DFT results

crystal & symmetry & case & method & remark & result \\
\hline
Al3Ir & P63/mmc & Al-Ir divacancy & DFT (PBEsol) & not checked against measurements; the crystal distorts easily, so it may depend on the cell; may not be converged with the cell's size & E_b for Al vacancy and Ir vacancy (positive = bound) 0.50 eV \\
AlCl3(ads) → AlCl2(ads) + Cl(ads) on Al-terminated γ-TiAl(110) & - & - & optB88-vdW//rev-vdW-DF2 & the same calculation in rev-vdW-DF2 missed its lab check & activation barrier relative to the adsorbed reactant 0.23 eV; transition-state energy relative to the gas-phase reactant -1.76 eV \\
surface reaction AlH3F_ads → AlH2F_ads + H_ads on IrAl(110), Al/Ir termination & - & - & harmonic transition-state theory on RPBE//rev-vdW-DF2 & the barrier may be too low, as DFT didn't follow the whole path & 200 °C forward rate constant, log10(k/s⁻¹) 11.7; 300 °C forward rate constant, log10(k/s⁻¹) 12.0; 400 °C forward rate constant, log10(k/s⁻¹) 12.2 \\
rutile SnO2 & - & interstitial Li atom, at the energy minimum of the migration path & DFT (PBEsol) & not checked against measurements & lowest principal value of the force dipole tensor at defect charge q = +1, Fermi level at the top of the valence band (positive when it dilates the crystal) 2.1 eV; intermediate principal value of the elastic dipole tensor (positive = expansive) for charge state +1, Fermi level at the VBM 5.7 eV; largest principal value of the elastic dipole tensor in charge state +1 with the Fermi level at the VBM (positive for lattice expansion) 5.7 eV \\
Br_Si in CoSi(100) (Co/Si-terminated, site depth 3.0 Å) & - & - & BEEF-vdW on rescaled rev-vdW-DF2 geometries & the same calculation in rev-vdW-DF2 missed its lab check on pure metals & solute segregation energy (zero at the corresponding site 4.4 Å deep, negative where this site is more stable) -0.32 eV \\
gaseous Zr(NMe2)2(OH) & - & name: bis(dimethylamido)(hydroxo)zirconium & B2GP-PLYP-D3(BJ)//ωB97X-D3(BJ) & not checked against measurements & IE_v 5.52 eV; adiabatic ionisation potential (AIP) 5.43 eV; vertical electron affinity (VEA) 0.15 eV; adiabatic EA 0.23 eV; vertical detachment energy of the anion 0.44 eV \\
Pca2_1 HfO2 (101) slab in vacuum (8 cation layers) & - & c-axis polarization, 4 H2O added to each side of the slab, in-plane cell area 36 Å² & one-shot HSE06 on r2SCAN+rVV10 orbitals and geometries & the same calculation in r2SCAN+rVV10 missed its lab check; includes the effect of the field from its faces' net charge; it may have no barrier to the lower form; only metastable & binding energy per adsorbed H2O relative to the pristine film (negative for favorable binding) -1.199 eV \\
GaN in the flat-layer P6_3/mmc-type hexagonal structure (planarity imposed), with Sr on 8.33% and Zr on 8.33% of cation sites & - & relaxed lattice parameters and positions (zero stress), one Ga40Sr4Zr4N48 SQS, no configurational averaging & HSE06 on r2SCAN+rVV10 geometries & not checked against measurements & relative energy (wurtzite phase = 0) 385.8 meV per formula unit \\